First-principles data

FeAuI4 (space group I-4) was studied in r²SCAN, where its E_f equals -0.2 eV per atom. Rb2KInF6 (space group Fm-3m) was studied in r²SCAN, where its E_f equals -3.0 eV per atom. MnP-type NiGe was studied in r²SCAN, where its E_f equals -0.3 eV per atom. SrCoRh2Pd2 (space group Cmmm) was studied in r²SCAN, where its E_f equals -0.1 eV per atom. NbCs2Br6 (space group #139) was studied in r2SCAN+rVV10, where its E_f equals -1.6 eV per atom. Within r2SCAN+rVV10, FeO(OH)·2H2O (space group #4) is found to have an E_f of -1.2 eV per atom. Within r²SCAN, AuLiGeO4 (space group #15) is found to have an E_f of -1.3 eV per atom. KVAs (space group P4/nmm) was studied in r²SCAN, where its E_f equals -0.5 eV per atom. PbSO3 (space group #11) was studied in r2SCANh, where its E_f equals -1.4 eV per atom. In experiments on PbSO3 (phase not stated), the formation enthalpy is -669.9 kJ/mol (298 K). Li3Ca4C7N5 (space group #8) was studied in r²SCAN, where its E_f equals -0.6 eV per atom. Within rev-vdW-DF2, AcTe2S (space group #63) is found to have an E_f of -1.4 eV per atom. CdCaSi (space group #62) was studied in r2SCAN+rVV10, where its E_f equals -0.4 eV per atom. Within r2SCAN+U, KMn3O6 (space group Cmcm) is found to have an E_f of -2.0 eV per atom. BeCs2O2 (space group #14) was studied in HSE06, where its E_f equals -1.8 eV per atom. Within r2SCAN+rVV10, MnSbO4 (space group #109) is found to have an E_f of -1.8 eV per atom. VTi2C3 (space group #139) was studied in r²SCAN, where its E_f equals -0.8 eV per atom. Within r²SCAN, V2O5 (space group #35) is found to have an E_f of -2.4 eV per atom. Experimentally, V2O5 (Pmmn) has a formation enthalpy of -370.6 kcal/mol, or -2.296 eV/atom (298.15 K). Within r²SCAN, InCu2AgBa4O8 (space group #139) is found to have an E_f of -1.9 eV per atom. FeI2 (space group #12) was studied in r2SCAN+U+rVV10, where its E_f equals -0.4 eV per atom. As measured, FeI2 (P-3m1) has a formation enthalpy of -25 kcal/mol, or -0.361 eV/atom (298 K). Mg7Li2 (space group #162) was studied in r²SCAN, where its E_f equals 0.0 eV per atom. Ca6Pd2Zn (space group P-62m) was studied in PBEsol, where its E_f equals -0.3 eV per atom. RuBeP (space group P4/nmm) was studied in r²SCAN, where its E_f equals -0.2 eV per atom. Within PBE, Lu2S3 (space group #167) is found to have an E_f of -2.0 eV per atom. Within PBE, AlBeMn3Si4 (space group #43) is found to have an E_f of -0.4 eV per atom. Within r²SCAN, Ni9Ta2Y (space group #166) is found to have an E_f of -0.3 eV per atom. PaCrF7 (space group #74) was studied in r2SCAN+U, where its E_f equals -3.6 eV per atom. Within HSE06, B2O2NH (space group #9) is found to have an E_f of -1.7 eV per atom. Within HSE06, KCr2F6 (space group P21/c) is found to have an E_f of -3.0 eV per atom. Within r²SCAN, CsSiBr3 (space group #160) is found to have an E_f of -1.1 eV per atom. Within HSE06, MnS (space group P63/mmc) is found to have an E_f of -1.2 eV per atom. In the lab, MnS (Fm-3m) shows a formation enthalpy of -205.2 kJ/mol. Within r²SCAN, AuEuGe (space group #194) is found to have an E_f of -0.8 eV per atom. Ni2BaSi2O8 (space group #2) was studied in r2SCAN+U, where its E_f equals -2.3 eV per atom.